Computed values

Within r²SCAN, LiSrEuTeO6 (#7) is found to have a Eu-site μ_spin magnitude (incl. SOC) of 5.97 Bohr magnetons and a spin contribution to the total magnetic moment with SOC of 5.97 μB per formula unit.
Within r²SCAN, MgAu3In (#8) (remark: metallic, and in good metals electrons carry most of the heat) is found to have a ratio of bulk modulus to shear modulus of 3.85, a longitudinal acoustic velocity of 3.14 km/s, a shear-wave speed cs of 1.38 km/s, a vm of 1.56 km/s, a θ_Debye of 176 K and a κ_min of 0.47 W/(m·K).
Within r2SCAN+rVV10, Y6WBi2 (#189) is found to have an occupation n_6p per Bi atom of 3.9 and an EF-referenced center of mass of the occupied Bi 6p partial DOS of -2.92 eV.
KCuSe (#194) was studied in r²SCAN, where its unsigned quadrupole coupling constant (QCC) of Cu equals 61.8 MHz, its frequency of the uppermost Cu NQR line equals 30.9 MHz, its Vzz at the Se nucleus equals -9.04 ×10²¹ V/m² and its (Vxx − Vyy)/Vzz at the Se site equals 0.00.
Within r²SCAN, MgPt5Ga (P4/mmm) is found to have a V/N of 15.9 Å^3/atom.
KHC5O4S2 (#14) was studied in r2SCAN+rVV10, where its unsigned quadrupole coupling constant (QCC) of H equals 0.063 MHz and its frequency of the uppermost H NQR line equals 0.054 MHz.
Within r²SCAN, RhCuAl2 (#67) is found to have an ε1 at 633 nm of 12 and an absorptive part ε2 of the complex permittivity for 633 nm light of 30.
Cs4ScNp3S8 (#166) was studied in r2SCAN+rVV10, where its saturation magnetic polarisation Js equals 0.30 T.
Within r²SCAN, ScAg2Sn (#59) is found to have a bulk modulus B0 of 80 GPa.
Within r²SCAN, LaGaGe2 (#123) is found to have a Ga–Ge nearest-neighbor distance of 3.14 Å and a La–Ge nearest-neighbor distance of 3.14 Å.
CeAg2Br8 (C2/m) was studied in r2SCAN+rVV10, where its occupied Br 4p band center relative to the valence band maximum equals -1.95 eV.
ErCuO3 (Pbcm) was studied in r²SCAN (remark: 4f levels left out), where its E_above_hull equals 12 meV per atom and its D_calc equals 7.90 g/cm3.
Within r2SCAN + SOC, CaS2O6 (R3) is found to have a spin splitting of the valence band of 0.00 meV and a spin splitting ΔCB of 0.00 meV.
Within r2SCAN+U, Mg2SnVO6 (#1) is found to have a V–O nearest-neighbor distance of 1.79 Å, a Mg–O nearest-neighbor distance of 1.99 Å and a Sn–O nearest-neighbor distance of 2.01 Å.
Within r2SCAN+rVV10, CdBeTe2 (#122) is found to have an average Bader charge of Cd of 0.59 e, an average Bader charge of Be of 1.55 e and an average Bader charge of Te of -1.07 e.
FePd9Sb2 (#123) was studied in r²SCAN, where its occupation n_3d per Fe atom equals 6.3, its EF-referenced center of mass of the occupied Fe 3d partial DOS equals -4.23 eV, its occupation n_4d per Pd atom equals 9.4, its EF-referenced center of mass of the occupied Pd 4d partial DOS equals -3.02 eV, its occupation n_5s per Sb atom equals 1.6 and its EF-referenced center of mass of the occupied Sb 5s partial DOS equals -10.05 eV.